{"formula": "zinc-blende Si₀.₅Ge₀.₅", "case": "Hᵢ–Oᵢ, an ordered alloy, charge 0, spin 1/2, about Cs symmetry, nucleus: Ge with 4 Si at 2.40 Å, 3.85 Å from the atom with the most spin", "xc": "r2SCAN on HSE06 geometries", "remark": "this charge is never the stable one", "Voronoi spin population of the atom [electrons]": 0.047}
{"formula": "amorphous multicomponent oxide with In, Ga and Zn cations in a mole ratio of 1:3:6", "case": "In atom (neighbours O at 2.11, 2.13, 2.14, 2.15 and 2.24 Å; nearest metal Zn at 3.23 Å; 5.23 Å from the defect) at an O vacancy (charge +1; the missing O was bonded to 2 Ga and 2 Zn; nearest metals Ga at 1.9 Å, Zn at 2.4 Å, Zn at 2.4 Å, Ga at 2.7 Å and Ga at 3.5 Å)", "xc": "LAK on r2SCAN geometries", "remark": "not checked against measurements; a learned potential made the glass; the isotropic part lacks core polarization; this form is never the stable one in HSE06", "a_iso(¹¹⁵In) [MHz]": 17.6, "¹¹⁵In hyperfine interaction along the principal axis of weakest coupling [MHz]": 16.8, "intermediate-magnitude principal value of the ¹¹⁵In hyperfine tensor [MHz]": 17.0, "principal ¹¹⁵In hyperfine coupling constant of greatest magnitude [MHz]": 19.1}
{"formula": "the gas-phase dissociative ionization e⁻ + Ni(allyl)2 → Ni(allyl) + allyl⁺ + 2 e⁻", "xc": "PBE0-D3(BJ)//ωB97X-D3(BJ)", "remark": "not checked against measurements", "thermochemical onset at 0 K [eV]": 11.45}
{"formula": "β-Si₃N₄(0001) surface with 6.0 NH₂ and 6.0 NH groups per nm²", "case": "Zr atom (in C4H14N3Zr; bonded to 3 N, and to 2 N of the surface) of the adsorbed product of the step N-Zr(NMe2)3* + NH3 → N-Zr(NH2)(NMe2)2* + HNMe2 (earlier: Zr(NMe2)4 binds at N-H and loses NMe2 as HNMe2), coverage 0.67 × 10¹⁴ cm⁻²", "xc": "r2SCAN on r2SCAN+rVV10 geometries", "remark": "the product may have lower forms", "net Bader charge of the zirconium atom in the ground state [e]": 2.42, "QTAIM charge of Zr in the presence of the core hole, including the hole's charge [e]": 2.34, "Bader electrons gained by the adsorbate upon core-hole creation (overestimates the charge transfer)": 0.37}